r²SCAN gives HfNiSb in Pnma a ΔH$_f$ of -0.54 eV per atom.
r²SCAN gives Mn$_5$Co$_3$(100) in Cmmm a r2SCAN energy change on adsorption of N$_2$ without dissociation of -1.01 eV.
r²SCAN gives Ni$_5$B$_2$(20$\bar{1}$) in C2/c (no spin) an electron work function of 5.22 eV.
r²SCAN gives RbNa3Ag8 in R3m a total magnetic moment per atom of 0.00 Bohr magnetons per atom.